Computed values

## tetragonal BiPt9Y2 (P4/mmm, #123)
r²SCAN results
remark: metallic, and in good metals electrons carry most of the heat
bulk over shear modulus: 3.15
longitudinal sound speed: 3.93 km/s
transverse sound speed: 1.86 km/s
mean sound speed: 2.09 km/s
Debye temperature: 240 K
minimum lattice thermal conductivity: 0.64 W/(m K)

## rhombohedral Al2Zn3S6 (R3, #146)
r²SCAN results
bulk over shear modulus: 1.78
longitudinal sound speed: 5.40 km/s
transverse sound speed: 3.06 km/s
mean sound speed: 3.41 km/s
Debye temperature: 369 K
minimum lattice thermal conductivity: 0.85 W/(m K)

## triclinic C20H16N2O8 (P-1, #2)
r2SCAN+rVV10 results
bulk over shear modulus: 2.30
longitudinal sound speed: 3.78 km/s
transverse sound speed: 1.98 km/s
mean sound speed: 2.22 km/s
Debye temperature: 313 K
minimum lattice thermal conductivity: 0.97 W/(m K)

## hureaulite (Mn5(HPO4)2(PO4)2·4H2O)
r2SCAN+U results
bulk over shear modulus: 2.17
longitudinal sound speed: 6.45 km/s
transverse sound speed: 3.45 km/s
mean sound speed: 3.85 km/s
Debye temperature: 537 K
minimum lattice thermal conductivity: 1.6 W/(m K)

## monoclinic InVP2O8 (C2/m, #12)
r2SCAN+U results
bulk over shear modulus: 1.73
longitudinal sound speed: 6.73 km/s
transverse sound speed: 3.84 km/s
mean sound speed: 4.27 km/s
Debye temperature: 564 K
minimum lattice thermal conductivity: 1.6 W/(m K)

## tetragonal AuAgZr6 (I4/mmm, #139)
r²SCAN results
remark: metallic, and in good metals electrons carry most of the heat
bulk over shear modulus: 2.34
longitudinal sound speed: 4.58 km/s
transverse sound speed: 2.39 km/s
mean sound speed: 2.67 km/s
Debye temperature: 286 K
minimum lattice thermal conductivity: 0.67 W/(m K)

## tetragonal CoCu2Sr2O2Se2 (I4/mmm, #139)
r²SCAN results
bulk over shear modulus: 2.21
longitudinal sound speed: 4.69 km/s
transverse sound speed: 2.49 km/s
mean sound speed: 2.78 km/s
Debye temperature: 325 K
minimum lattice thermal conductivity: 0.83 W/(m K)

## hexagonal RuTiP (P-62m, #189)
r²SCAN results
remark: metallic, and in good metals electrons carry most of the heat
bulk over shear modulus: 2.16
longitudinal sound speed: 7.23 km/s
transverse sound speed: 3.87 km/s
mean sound speed: 4.32 km/s
Debye temperature: 539 K
minimum lattice thermal conductivity: 1.5 W/(m K)

## Ni15Al4Sn (P4/mmm)
r²SCAN results
remark: metallic, and in good metals electrons carry most of the heat
bulk over shear modulus: 2.06
longitudinal sound speed: 6.34 km/s
transverse sound speed: 3.44 km/s
mean sound speed: 3.84 km/s
Debye temperature: 509 K
minimum lattice thermal conductivity: 1.5 W/(m K)

## monoclinic Co3ScP2 (C2/m, #12)
r²SCAN results
remark: metallic, and in good metals electrons carry most of the heat
bulk over shear modulus: 1.77
longitudinal sound speed: 7.46 km/s
transverse sound speed: 4.24 km/s
mean sound speed: 4.71 km/s
Debye temperature: 612 K
minimum lattice thermal conductivity: 1.7 W/(m K)

## ScHf4P5 (R-3m)
r²SCAN results
remark: metallic, and in good metals electrons carry most of the heat
bulk over shear modulus: 1.67
longitudinal sound speed: 5.46 km/s
transverse sound speed: 3.15 km/s
mean sound speed: 3.50 km/s
Debye temperature: 397 K
minimum lattice thermal conductivity: 0.95 W/(m K)

## C16H20CuMo6N6O22 (P-1)
r2SCAN+rVV10 results
bulk over shear modulus: 2.05
longitudinal sound speed: 4.21 km/s
transverse sound speed: 2.29 km/s
mean sound speed: 2.55 km/s
Debye temperature: 350 K
minimum lattice thermal conductivity: 1.0 W/(m K)

## tetragonal Pd8Mg (I4/mmm, #139)
r²SCAN results
remark: metallic, and in good metals electrons carry most of the heat
bulk over shear modulus: 3.19
longitudinal sound speed: 4.70 km/s
transverse sound speed: 2.21 km/s
mean sound speed: 2.49 km/s
Debye temperature: 300 K
minimum lattice thermal conductivity: 0.83 W/(m K)

## tetragonal AlCoCuO4 (P4_122, #91)
r2SCAN+U results
bulk over shear modulus: 2.36
longitudinal sound speed: 7.73 km/s
transverse sound speed: 4.03 km/s
mean sound speed: 4.50 km/s
Debye temperature: 627 K
minimum lattice thermal conductivity: 1.9 W/(m K)

## cubic STO (Pm-3m, #221)
r²SCAN results
bulk over shear modulus: 1.55
longitudinal sound speed: 8.31 km/s
transverse sound speed: 4.89 km/s
mean sound speed: 5.42 km/s
Debye temperature: 707 K
minimum lattice thermal conductivity: 1.9 W/(m K)
experiment: longitudinal speed of sound 8.029 km/s (perovskite, cubic, 298 K, Hill average of single-crystal constants, ultrasonic pulse), transverse speed of sound 4.77 km/s (perovskite, isotropic aggregate), Debye temperature 490 K

## Zr6FeAl2H10 (P-62c)
r²SCAN results
remark: metallic, and in good metals electrons carry most of the heat
bulk over shear modulus: 1.95
longitudinal sound speed: 6.27 km/s
transverse sound speed: 3.46 km/s
mean sound speed: 3.86 km/s
Debye temperature: 522 K
minimum lattice thermal conductivity: 1.5 W/(m K)

## La8CuMn7O24 (Pm-3m)
r2SCAN+U results
remark: metallic, and in good metals electrons carry most of the heat
bulk over shear modulus: 2.02
longitudinal sound speed: 6.77 km/s
transverse sound speed: 3.70 km/s
mean sound speed: 4.12 km/s
Debye temperature: 539 K
minimum lattice thermal conductivity: 1.5 W/(m K)

## cubic Pt6Cr2B (Fm-3m, #225)
r²SCAN results
remark: metallic, and in good metals electrons carry most of the heat
bulk over shear modulus: 4.31
longitudinal sound speed: 4.21 km/s
transverse sound speed: 1.77 km/s
mean sound speed: 2.00 km/s
Debye temperature: 245 K
minimum lattice thermal conductivity: 0.73 W/(m K)

## Zr2CrPt9 (P4/mmm)
r²SCAN results
remark: metallic, and in good metals electrons carry most of the heat
bulk over shear modulus: 2.37
longitudinal sound speed: 4.59 km/s
transverse sound speed: 2.39 km/s
mean sound speed: 2.67 km/s
Debye temperature: 317 K
minimum lattice thermal conductivity: 0.83 W/(m K)

## Eu4Bi2O (I4/mmm)
r2SCAN+rVV10 results
remark: metallic, and in good metals electrons carry most of the heat
bulk over shear modulus: 1.62
longitudinal sound speed: 3.20 km/s
transverse sound speed: 1.86 km/s
mean sound speed: 2.06 km/s
Debye temperature: 200 K
minimum lattice thermal conductivity: 0.41 W/(m K)

## Sr2GeN2 (Cmce)
r²SCAN results
remark: metallic, and in good metals electrons carry most of the heat
bulk over shear modulus: 1.75
longitudinal sound speed: 4.92 km/s
transverse sound speed: 2.80 km/s
mean sound speed: 3.12 km/s
Debye temperature: 349 K
minimum lattice thermal conductivity: 0.83 W/(m K)

## rhombohedral InZn3Rh4 (R-3m, #166)
r²SCAN results
remark: metallic, and in good metals electrons carry most of the heat
bulk over shear modulus: 2.39
longitudinal sound speed: 5.24 km/s
transverse sound speed: 2.72 km/s
mean sound speed: 3.04 km/s
Debye temperature: 375 K
minimum lattice thermal conductivity: 1.0 W/(m K)

## rhombohedral InPd4Mg2Sb (R-3m, #166)
r²SCAN results
remark: metallic, and in good metals electrons carry most of the heat
bulk over shear modulus: 3.57
longitudinal sound speed: 4.34 km/s
transverse sound speed: 1.96 km/s
mean sound speed: 2.21 km/s
Debye temperature: 257 K
minimum lattice thermal conductivity: 0.70 W/(m K)

## hexagonal Rh3ScB4 (P6_3/m, #176)
r²SCAN results
remark: metallic, and in good metals electrons carry most of the heat
bulk over shear modulus: 2.12
longitudinal sound speed: 7.07 km/s
transverse sound speed: 3.80 km/s
mean sound speed: 4.25 km/s
Debye temperature: 577 K
minimum lattice thermal conductivity: 1.7 W/(m K)